crystal	symmetry	theory	result
MgAg2Ga2	C2/m	DFT-r2SCAN	average volume of magnesium atoms by Bader partitioning 6.2 Å^3; average volume of silver atoms by Bader partitioning 20.5 Å^3; average volume of gallium atoms by Bader partitioning 20.3 Å^3
NbPt6Cu5	Cmmm	DFT-r2SCAN	average volume of niobium atoms by Bader partitioning 11.3 Å^3; average volume of platinum atoms by Bader partitioning 17.3 Å^3; average volume of copper atoms by Bader partitioning 10.4 Å^3
Ca2AgGe3	Fmmm	DFT-r2SCAN	average volume of calcium atoms by Bader partitioning 14.8 Å^3; average volume of silver atoms by Bader partitioning 26.0 Å^3; average volume of germanium atoms by Bader partitioning 27.0 Å^3
Cu2FeO4	I41/amd	r²SCAN+U	average volume of copper atoms by Bader partitioning 8.9 Å^3; average volume of iron atoms by Bader partitioning 9.7 Å^3; average volume of oxygen atoms by Bader partitioning 12.3 Å^3
calcium-ferrite-type CaCr2O4	-	r²SCAN+U	average volume of calcium atoms by Bader partitioning 10.5 Å^3; average volume of chromium atoms by Bader partitioning 7.8 Å^3; average volume of oxygen atoms by Bader partitioning 11.4 Å^3
ScCu4Zn2Al	R-3m	DFT-r2SCAN	average volume of scandium atoms by Bader partitioning 10.4 Å^3; average volume of copper atoms by Bader partitioning 15.7 Å^3; average volume of zinc atoms by Bader partitioning 13.8 Å^3; average volume of aluminum atoms by Bader partitioning 8.1 Å^3
Nb5Se8	C2/m	r²SCAN+rVV10	average volume of niobium atoms by Bader partitioning 14.5 Å^3; average volume of selenium atoms by Bader partitioning 24.7 Å^3
Pt9Cu3B5	P-62m	DFT-r2SCAN	average volume of platinum atoms by Bader partitioning 16.3 Å^3; average volume of copper atoms by Bader partitioning 10.5 Å^3; average volume of boron atoms by Bader partitioning 6.2 Å^3
Mg14FeSb	P-6m2	DFT-r2SCAN	average volume of magnesium atoms by Bader partitioning 12.9 Å^3; average volume of iron atoms by Bader partitioning 54.9 Å^3; average volume of antimony atoms by Bader partitioning 50.0 Å^3
Mg2Au6Ga	P4_2/mnm	DFT-r2SCAN	average volume of magnesium atoms by Bader partitioning 5.5 Å^3; average volume of gold atoms by Bader partitioning 21.7 Å^3; average volume of gallium atoms by Bader partitioning 12.5 Å^3
Ti2Nb2GaC3	P6_3/mmc	DFT-r2SCAN	average volume of titanium atoms by Bader partitioning 9.7 Å^3; average volume of niobium atoms by Bader partitioning 10.8 Å^3; average volume of gallium atoms by Bader partitioning 22.1 Å^3; average volume of carbon atoms by Bader partitioning 12.1 Å^3
RbVO2(SO4)·3H2O	P2_1	DFT-r2SCAN	average volume of rubidium atoms by Bader partitioning 25.1 Å^3; average volume of vanadium atoms by Bader partitioning 6.7 Å^3; average volume of hydrogen atoms by Bader partitioning 1.9 Å^3; average volume of sulfur atoms by Bader partitioning 3.5 Å^3; average volume of oxygen atoms by Bader partitioning 16.3 Å^3
L10 CoPd	-	DFT-r2SCAN	average volume of cobalt atoms by Bader partitioning 11.0 Å^3; average volume of palladium atoms by Bader partitioning 15.3 Å^3
Eu2GaI	P2_1/m	r²SCAN+rVV10	average volume of europium atoms by Bader partitioning 24.5 Å^3; average volume of gallium atoms by Bader partitioning 32.1 Å^3; average volume of iodine atoms by Bader partitioning 43.1 Å^3
HfCoZn3	P21/m	DFT-r2SCAN	average volume of hafnium atoms by Bader partitioning 14.5 Å^3; average volume of cobalt atoms by Bader partitioning 14.8 Å^3; average volume of zinc atoms by Bader partitioning 14.8 Å^3
TaRu2Pt	P4/mmm	DFT-r2SCAN	average volume of tantalum atoms by Bader partitioning 11.9 Å^3; average volume of ruthenium atoms by Bader partitioning 14.8 Å^3; average volume of platinum atoms by Bader partitioning 17.4 Å^3